{"compound": "Al(CH3)Cl* dissociation to Al(CH3)* + Cl* on the RhAl(110) surface exposing both Al and Rh", "method": "harmonic transition-state theory on rev-vdW-DF2", "remark": "this method missed its lab check on barriers", "log10 k_fwd (s⁻¹) at 200 °C": 11.8, "log10 k_fwd (s⁻¹) at 300 °C": 11.9, "log10 k_fwd (s⁻¹) at 400 °C": 12.0, "log₁₀(k_−1/s⁻¹), reverse step, per site with θ = 1 for each reacting adsorbate, T = 300 °C": 11.2}
{"compound": "CHCHCHCC(ads) → CCHCHCC(ads) + H(ads) on the Ru(10-11) surface", "method": "harmonic transition-state theory on rev-vdW-DF2", "remark": "this method missed its lab check on barriers", "log10 k_fwd (s⁻¹) at 200 °C": 10.4, "log10 k_fwd (s⁻¹) at 300 °C": 11.0, "log10 k_fwd (s⁻¹) at 400 °C": 11.3, "log₁₀(k_−1/s⁻¹), reverse step, per site with θ = 1 for each reacting adsorbate, T = 300 °C": 6.9}
{"compound": "elementary step Al(CH3)BrCl* + * → AlBrCl* + CH3* on Al-terminated Al3Ti(110)", "method": "harmonic transition-state theory on rev-vdW-DF2", "remark": "this method missed its lab check on barriers", "log10 k_fwd (s⁻¹) at 200 °C": 8.7, "log10 k_fwd (s⁻¹) at 300 °C": 9.3, "log10 k_fwd (s⁻¹) at 400 °C": 9.7, "log₁₀(k_−1/s⁻¹), reverse step, per site with θ = 1 for each reacting adsorbate, T = 300 °C": 11.6, "common logarithm of the reaction probability per molecule striking the surface from the gas at 300 °C": 0.0}
{"compound": "surface decomposition of CF3C(O)CC(CF3)O* to CF2C(O)CC(CF3)O* + F* on the Al termination of θ-CuAl2(001)", "method": "harmonic transition-state theory on r2SCAN+rVV10//rev-vdW-DF2", "remark": "the same calculation in rev-vdW-DF2 missed its lab check on barriers", "log10 k_fwd (s⁻¹) at 200 °C": 12.1, "log10 k_fwd (s⁻¹) at 300 °C": 12.2, "log10 k_fwd (s⁻¹) at 400 °C": 12.2, "log₁₀(k_−1/s⁻¹), reverse step, per site with θ = 1 for each reacting adsorbate, T = 300 °C": -1.8}
{"compound": "reaction Ni(iPr-amd)2* → Ni(CH3CH(CH3)NC(CH3)NC(CH3)CH3)(iPr-amd)* + H* on Al/Ni-terminated NiAl(110)", "system": "iPr-amd: N,N'-diisopropylacetamidinate", "method": "harmonic transition-state theory on rev-vdW-DF2", "remark": "this method missed its lab check on barriers", "log10 k_fwd (s⁻¹) at 200 °C": 3.2, "log10 k_fwd (s⁻¹) at 300 °C": 5.0, "log10 k_fwd (s⁻¹) at 400 °C": 6.3, "log₁₀(k_−1/s⁻¹), reverse step, per site with θ = 1 for each reacting adsorbate, T = 300 °C": -1.2, "common logarithm of the reaction probability per molecule striking the surface from the gas at 300 °C": 0.0}
{"compound": "the reaction Rh(Me-amd)(CO)2* + O* → Rh(Me-amd)(CO)* + CO2* on Rh(111)", "system": "Me-amd: N,N'-dimethylacetamidinate", "method": "harmonic transition-state theory on optB88-vdW//rev-vdW-DF2", "remark": "the same calculation in rev-vdW-DF2 missed its lab check on barriers; the saddle is only one stage's, and another may be higher; DFT didn't follow the whole path", "log10 of the site-normalized forward rate constant in s⁻¹ at unit coverages, 200 °C": -2.7, "log10 of the site-normalized forward rate constant in s⁻¹ at unit coverages, 300 °C": 0.2, "log10 of the site-normalized forward rate constant in s⁻¹ at unit coverages, 400 °C": 2.2, "log₁₀(k_−1/s⁻¹), reverse step, per site with θ = 1 for each reacting adsorbate, T = 300 °C": 1.8}
{"compound": "*AlI3 → *AlI2 + *I on Al3Ta(110) (Al-terminated)", "method": "harmonic transition-state theory on optB88-vdW//rev-vdW-DF2", "remark": "the same calculation in rev-vdW-DF2 missed its lab check on barriers", "log10 k_fwd (s⁻¹) at 200 °C": 9.3, "log10 k_fwd (s⁻¹) at 300 °C": 9.8, "log10 k_fwd (s⁻¹) at 400 °C": 10.2, "log₁₀(k_−1/s⁻¹), reverse step, per site with θ = 1 for each reacting adsorbate, T = 300 °C": 11.7, "common logarithm of the reaction probability per molecule striking the surface from the gas at 300 °C": 0.0}
{"compound": "reaction NH2* + NH* → NH3* + N* on N/Ti-terminated TiN(100)", "method": "harmonic transition-state theory on optB88-vdW//rev-vdW-DF2", "remark": "the same calculation in rev-vdW-DF2 missed its lab check on barriers", "log10 of the site-normalized forward rate constant in s⁻¹ at unit coverages, 200 °C": 0.5, "log10 of the site-normalized forward rate constant in s⁻¹ at unit coverages, 300 °C": 2.4, "log10 of the site-normalized forward rate constant in s⁻¹ at unit coverages, 400 °C": 3.7}
{"compound": "TiCl3* dissociation into TiCl2* and Cl* on the Si-terminated C49-TiSi2(021) surface (a < c < b)", "method": "harmonic transition-state theory on rev-vdW-DF2", "remark": "this method missed its lab check on barriers; the surface itself rearranges", "log10 k_fwd (s⁻¹) at 200 °C": 8.2, "log10 k_fwd (s⁻¹) at 300 °C": 9.0, "log10 k_fwd (s⁻¹) at 400 °C": 9.6, "log₁₀(k_−1/s⁻¹), reverse step, per site with θ = 1 for each reacting adsorbate, T = 300 °C": 7.1}
{"compound": "NiI2* dissociation to NiI* + I* on the NiSi(111) surface exposing both Ni and Si", "method": "harmonic transition-state theory on rev-vdW-DF2", "remark": "this method missed its lab check on barriers", "log10 k_fwd (s⁻¹) at 200 °C": 11.6, "log10 k_fwd (s⁻¹) at 300 °C": 11.8, "log10 k_fwd (s⁻¹) at 400 °C": 11.8, "log₁₀(k_−1/s⁻¹), reverse step, per site with θ = 1 for each reacting adsorbate, T = 300 °C": 6.8}
{"compound": "the reaction WF2* → WF* + F* on Si-terminated tetragonal WSi2(112)", "method": "harmonic transition-state theory on r2SCAN+rVV10//rev-vdW-DF2", "remark": "the same calculation in rev-vdW-DF2 missed its lab check on barriers", "log10 k_fwd (s⁻¹) at 200 °C": 11.9, "log10 k_fwd (s⁻¹) at 300 °C": 12.0, "log10 k_fwd (s⁻¹) at 400 °C": 12.0, "log₁₀(k_−1/s⁻¹), reverse step, per site with θ = 1 for each reacting adsorbate, T = 300 °C": -0.5}
{"compound": "CH3CH* → CH3C* + H* on Si-terminated HfSi(210) (b < c < a)", "method": "harmonic transition-state theory on rev-vdW-DF2", "remark": "this method missed its lab check on barriers", "log10 k_fwd (s⁻¹) at 200 °C": 3.3, "log10 k_fwd (s⁻¹) at 300 °C": 5.1, "log10 k_fwd (s⁻¹) at 400 °C": 6.3, "log₁₀(k_−1/s⁻¹), reverse step, per site with θ = 1 for each reacting adsorbate, T = 300 °C": 7.4}
{"compound": "SiH2Br2(ads) → SiHBr2(ads) + H(ads) on the Mo(321) surface", "method": "harmonic transition-state theory on rev-vdW-DF2", "remark": "this method missed its lab check on barriers; the path may rise further; it probably has a faster way to split; only an estimate, as no saddle converged; a reactant or product has no intact minimum", "log10 k_fwd (s⁻¹) at 200 °C": 9.7, "log10 k_fwd (s⁻¹) at 300 °C": 10.2, "log10 k_fwd (s⁻¹) at 400 °C": 10.6, "common logarithm of the reaction probability per molecule striking the surface from the gas at 300 °C": 0.0}
{"compound": "formation of Al(CH3CH(CH2)CH3)3I* and ScI2* from Al(CH3CH(CH2)CH3)3* and ScI3* on the Al/Sc termination of Al3Sc(111)", "method": "harmonic transition-state theory on RPBE//rev-vdW-DF2", "remark": "no saddle, and the path may rise further", "log10 of the site-normalized forward rate constant in s⁻¹ at unit coverages, 200 °C": 2.9, "log10 of the site-normalized forward rate constant in s⁻¹ at unit coverages, 300 °C": 4.5, "log10 of the site-normalized forward rate constant in s⁻¹ at unit coverages, 400 °C": 5.6}
{"compound": "reaction Mo((CH3)3CN)2(NH3)* → Mo((CH3)3CN)(NH3)* + (CH3)3CN* on Mo/N-terminated β-Mo2N(001)", "method": "harmonic transition-state theory on optB88-vdW//rev-vdW-DF2", "remark": "the same calculation in rev-vdW-DF2 missed its lab check on barriers; the program warned about an electronic state", "log10 k_fwd (s⁻¹) at 200 °C": -2.3, "log10 k_fwd (s⁻¹) at 300 °C": 0.3, "log10 k_fwd (s⁻¹) at 400 °C": 2.0, "log₁₀(k_−1/s⁻¹), reverse step, per site with θ = 1 for each reacting adsorbate, T = 300 °C": 5.2}
{"compound": "the reaction Ir(CO)3* → Ir(CO)2* + CO* on Ir(111)", "method": "harmonic transition-state theory on rev-vdW-DF2", "remark": "this method missed its lab check on barriers", "log10 k_fwd (s⁻¹) at 200 °C": 12.1, "log10 k_fwd (s⁻¹) at 300 °C": 12.2, "log10 k_fwd (s⁻¹) at 400 °C": 12.3, "log₁₀(k_−1/s⁻¹), reverse step, per site with θ = 1 for each reacting adsorbate, T = 300 °C": 9.3}
{"compound": "reaction Ir(cyclo[C(CHCH3)CHCHCHCH])(cod)* → Ir(cod)* + cyclo[C(CHCH3)CHCHCHCH]* on Al/Ir-terminated IrAl(110)", "system": "cod: 1,5-cyclooctadiene", "method": "harmonic transition-state theory on rev-vdW-DF2", "remark": "this method missed its lab check on barriers", "log10 k_fwd (s⁻¹) at 200 °C": 12.3, "log10 k_fwd (s⁻¹) at 300 °C": 12.6, "log10 k_fwd (s⁻¹) at 400 °C": 12.8, "log₁₀(k_−1/s⁻¹), reverse step, per site with θ = 1 for each reacting adsorbate, T = 300 °C": 2.9}
{"compound": "elementary step (CH3)2NNH2* + O* → CH3N(CH2)NH2* + OH* on W(110)", "method": "harmonic transition-state theory on RPBE//rev-vdW-DF2", "log10 of the site-normalized forward rate constant in s⁻¹ at unit coverages, 200 °C": -2.8, "log10 of the site-normalized forward rate constant in s⁻¹ at unit coverages, 300 °C": -0.1, "log10 of the site-normalized forward rate constant in s⁻¹ at unit coverages, 400 °C": 1.7, "log₁₀(k_−1/s⁻¹), reverse step, per site with θ = 1 for each reacting adsorbate, T = 300 °C": 5.1}
{"compound": "elementary step CH3CCHCH* → CH2CCHCH* + H* on the Si-terminated (011) surface of PtSi (axes b < a < c)", "method": "harmonic transition-state theory on r2SCAN+rVV10//rev-vdW-DF2", "remark": "the same calculation in rev-vdW-DF2 missed its lab check on barriers", "log10 k_fwd (s⁻¹) at 200 °C": 1.0, "log10 k_fwd (s⁻¹) at 300 °C": 3.1, "log10 k_fwd (s⁻¹) at 400 °C": 4.5, "log₁₀(k_−1/s⁻¹), reverse step, per site with θ = 1 for each reacting adsorbate, T = 300 °C": 0.0}
{"compound": "surface reaction cyclo[CH2CH2CH2CH2CHCH]* → cyclo[CH2CH2CH2CHCHCH]* + H* over the Si-terminated (110) plane of Mo5Si3", "method": "harmonic transition-state theory on optB88-vdW//rev-vdW-DF2", "remark": "the same calculation in rev-vdW-DF2 missed its lab check on barriers", "log10 k_fwd (s⁻¹) at 200 °C": 5.0, "log10 k_fwd (s⁻¹) at 300 °C": 6.4, "log10 k_fwd (s⁻¹) at 400 °C": 7.3, "log₁₀(k_−1/s⁻¹), reverse step, per site with θ = 1 for each reacting adsorbate, T = 300 °C": 7.8, "common logarithm of the reaction probability per molecule striking the surface from the gas at 300 °C": -0.1}
{"compound": "*CH3O → *HCHO + *H on CoSi2(111) (Si-terminated)", "method": "harmonic transition-state theory on r2SCAN+rVV10//rev-vdW-DF2", "remark": "the same calculation in rev-vdW-DF2 missed its lab check on barriers", "log10 k_fwd (s⁻¹) at 200 °C": 2.1, "log10 k_fwd (s⁻¹) at 300 °C": 3.8, "log10 k_fwd (s⁻¹) at 400 °C": 4.9, "log₁₀(k_−1/s⁻¹), reverse step, per site with θ = 1 for each reacting adsorbate, T = 300 °C": 7.0}
{"compound": "reaction Ru(Me-amd)2(CO)2* → Ru(Me-amd)2(CO)* + CO* on Al-terminated RuAl(100)", "system": "Me-amd: N,N'-dimethylacetamidinate", "method": "harmonic transition-state theory on r2SCAN+rVV10//rev-vdW-DF2", "remark": "the same calculation in rev-vdW-DF2 missed its lab check on barriers; DFT didn't follow the whole path", "log10 k_fwd (s⁻¹) at 200 °C": 4.5, "log10 k_fwd (s⁻¹) at 300 °C": 6.0, "log10 k_fwd (s⁻¹) at 400 °C": 7.1, "log₁₀(k_−1/s⁻¹), reverse step, per site with θ = 1 for each reacting adsorbate, T = 300 °C": -12.3, "common logarithm of the reaction probability per molecule striking the surface from the gas at 300 °C": 0.0}
{"compound": "the reaction Ta(NH3)Cp(CO)2* → TaCp(CO)2* + NH3* on N-terminated ε-TaN(10-11)", "method": "harmonic transition-state theory on r2SCAN+rVV10//rev-vdW-DF2", "remark": "the same calculation in rev-vdW-DF2 missed its lab check on barriers; a bond is so stretched that an adsorbate may be little more than its pieces; a pose with a barely broken bond is lower; the barrier may be far too high, as the path may not begin at the reactant's lowest pose; only an estimate, as no saddle converged", "log10 k_fwd (s⁻¹) at 200 °C": 10.6, "log10 k_fwd (s⁻¹) at 300 °C": 11.1, "log10 k_fwd (s⁻¹) at 400 °C": 11.5}
{"compound": "reaction Co(CH3CH(CH2)CH3)(tmeda)Cl* → Co(tmeda)Cl* + CH3CH(CH2)CH3* on Al/Co-terminated CoAl(110)", "system": "tmeda: tetramethylethylenediamine", "method": "harmonic transition-state theory on optB88-vdW//rev-vdW-DF2", "remark": "the same calculation in rev-vdW-DF2 missed its lab check on barriers; a bond is so stretched that an adsorbate may be little more than its pieces; the barrier may be far too high, as the path may not begin at the reactant's lowest pose", "log10 k_fwd (s⁻¹) at 200 °C": 4.9, "log10 k_fwd (s⁻¹) at 300 °C": 6.3, "log10 k_fwd (s⁻¹) at 400 °C": 7.3}
{"compound": "the reaction SiHOH* → OH* + SiH* on Mo/Si-terminated tetragonal MoSi2(110)", "method": "harmonic transition-state theory on rev-vdW-DF2", "remark": "this method missed its lab check on barriers", "log10 k_fwd (s⁻¹) at 200 °C": 2.2, "log10 k_fwd (s⁻¹) at 300 °C": 4.0, "log10 k_fwd (s⁻¹) at 400 °C": 5.3, "log₁₀(k_−1/s⁻¹), reverse step, per site with θ = 1 for each reacting adsorbate, T = 300 °C": 5.8}
{"compound": "NO* + * → N* + O* on Ni(111), with * a surface site", "method": "harmonic transition-state theory on RPBE//rev-vdW-DF2", "log10 k_fwd (s⁻¹) at 200 °C": -3.2, "log10 k_fwd (s⁻¹) at 300 °C": -0.5, "log10 k_fwd (s⁻¹) at 400 °C": 1.5, "log₁₀(k_−1/s⁻¹), reverse step, per site with θ = 1 for each reacting adsorbate, T = 300 °C": -6.5}
{"compound": "the reaction Cu(hfac)2* + O* → Cu(CF3C(O)CC(CF3)O)(hfac)* + OH* on Cu(111)", "system": "hfac: hexafluoroacetylacetonate", "method": "harmonic transition-state theory on rev-vdW-DF2", "remark": "this method missed its lab check on barriers", "log10 of the site-normalized forward rate constant in s⁻¹ at unit coverages, 200 °C": 6.2, "log10 of the site-normalized forward rate constant in s⁻¹ at unit coverages, 300 °C": 7.3, "log10 of the site-normalized forward rate constant in s⁻¹ at unit coverages, 400 °C": 8.2, "log₁₀(k_−1/s⁻¹), reverse step, per site with θ = 1 for each reacting adsorbate, T = 300 °C": 5.4}
{"compound": "SiH3I* → SiH2I* + H* on Si-terminated TiSi(210) (b < c < a)", "method": "harmonic transition-state theory on optB88-vdW//rev-vdW-DF2", "remark": "the same calculation in rev-vdW-DF2 missed its lab check on barriers; it probably has a faster way to split", "log10 k_fwd (s⁻¹) at 200 °C": 11.7, "log10 k_fwd (s⁻¹) at 300 °C": 12.0, "log10 k_fwd (s⁻¹) at 400 °C": 12.2, "log₁₀(k_−1/s⁻¹), reverse step, per site with θ = 1 for each reacting adsorbate, T = 300 °C": 11.7, "common logarithm of the reaction probability per molecule striking the surface from the gas at 300 °C": 0.0}
{"compound": "reaction Ta((CH3)3CN)(N(CH3)2)2* → Ta((CH3)3CN)(N(CH3)2)* + N(CH3)2* on Si-terminated TaSi2(10-12)", "method": "harmonic transition-state theory on rev-vdW-DF2", "remark": "this method missed its lab check on barriers; the barrier may be too low, as DFT didn't follow the whole path", "log10 k_fwd (s⁻¹) at 200 °C": 12.3, "log10 k_fwd (s⁻¹) at 300 °C": 12.3, "log10 k_fwd (s⁻¹) at 400 °C": 12.4, "log₁₀(k_−1/s⁻¹), reverse step, per site with θ = 1 for each reacting adsorbate, T = 300 °C": 6.2}
{"compound": "the reaction MoH2* → MoH* + H* on Si-terminated Mo3Si(110)", "method": "harmonic transition-state theory on RPBE//rev-vdW-DF2", "log10 k_fwd (s⁻¹) at 200 °C": 10.1, "log10 k_fwd (s⁻¹) at 300 °C": 10.6, "log10 k_fwd (s⁻¹) at 400 °C": 11.0}